DFT results

Crystal & Symmetry & Theory & Result \\
\hline
AgZnGaSe$_{3}$ & Cm, no. 8 & HSE06 & calculated E$_{gap}$ 1.1 eV \\
K2NiF4-type Pr$_{2}$NiO$_{4}$ & - & r2SCAN+U & average QTAIM atomic volume of Pr 17.0 Å3; average QTAIM atomic volume of Ni 7.7 Å3; average QTAIM atomic volume of O 12.6 Å3 \\
Ba$_{4}$MnAs$_{4}$ & P4$_{2}$/nmc, no. 137 & r2SCAN+rVV10 & mean Bader charge on barium atoms 1.31 e; mean Bader charge on manganese atoms 0.72 e; mean Bader charge on arsenic atoms -1.49 e \\
Li$_{2}$MnRuO$_{6}$ & C2, no. 5 & r2SCAN+U & mean Bader charge on lithium atoms 0.91 e; mean Bader charge on manganese atoms 2.01 e; mean Bader charge on ruthenium atoms 2.23 e; mean Bader charge on oxygen atoms -1.01 e \\
RuCuAl & Cmmm, no. 65 & r2SCAN & wavelength at the reflectance minimum 740 nm; dip reflectance 53 % \\
Li$_{2}$SrGeTe$_{4}$ & I$\bar{4}$2m, no. 121 & r2SCAN+rVV10 & cell volume per atom 30 Å3/atom \\
Mg$_{3}$IrZn$_{2}$ & P2/m, no. 10 & r2SCAN & bulk elastic modulus 83 GPa \\
K4As2O7 & C2/c & r2SCAN & cell volume per atom 18 Å3/atom \\
Sc$_{2}$Rh$_{5}$Sb & Pbam, no. 55 & r2SCAN & ħω_p 2.95 eV; root mean square (RMS) electron velocity on the Fermi surface 3.13 ×10⁵ m/s; product of resistivity and mean free path 19.2 ×10⁻¹⁶ Ω m²; minimum plasma frequency 2.50 eV; Drude plasma energy (maximum over directions) 3.38 eV; electrical resistivity times electron mean free path (ρ·λ) for transport along the best axis 15.5 ×10⁻¹⁶ Ω m² \\
Ca$_{4}$ScHf$_{3}$As$_{8}$ & R$\bar{3}$m, no. 166 & r2SCAN & electron occupation of the 3d subshell per scandium atom 1.7; electron occupation of the 5d subshell per hafnium atom 2.7; electron occupation of the 4s subshell per arsenic atom 1.7; centre of gravity of the occupied As 4s states with respect to the Fermi energy -10.19 eV; electron occupation of the 4p subshell per arsenic atom 4.3; centre of gravity of the occupied As 4p states with respect to the Fermi energy -2.08 eV \\
La$_{3}$NiRh$_{2}$In$_{2}$Sn & Amm2, no. 38 & r2SCAN & electron occupation of the 5s subshell per tin atom 1.3; centre of gravity of the occupied Sn 5s states with respect to the Fermi energy -7.60 eV; electron occupation of the 5p subshell per tin atom 2.8; centre of gravity of the occupied Sn 5p states with respect to the Fermi energy -2.66 eV \\
lithium monoboride & P6$_{3}$/mmc, no. 194 & r2SCAN & volume-normalised absorption cross-section of a small spherical particle in water over 400–700 nm 13 μm²/μm³; volume-normalised absorption cross-section of a small spherical particle in water over 700–1350 nm 11 μm²/μm³ \\
YGeCl$_{5}$ & C2/c, no. 15 & r2SCAN+rVV10 & electron occupation of the 4d subshell per yttrium atom 1.6; electron occupation of the 4s subshell per germanium atom 1.9; germanium 4s band centre (filled states only, valence band top at zero) -5.54 eV; electron occupation of the 4p subshell per germanium atom 1.5; electron occupation of the 3p subshell per chlorine atom 5.4; chlorine 3p band centre (filled states only, valence band top at zero) -2.39 eV \\
C8H16Br2CuN8O2 & P21/c & r2SCAN+rVV10 & absolute difference between majority- and minority-spin VBM energies 0.33 eV; conduction band edge splitting ΔE$_{c}$ between spin channels 2.02 eV \\
LiPaTiSe4 & Imma & r2SCAN+rVV10 & μ$_{0M}$ 0.14 T; DOS spin polarization at E$_{F}$ 100 % \\
InGa$_{2}$ & Cmmm, no. 65 & r2SCAN & cell volume per atom 21 Å3/atom \\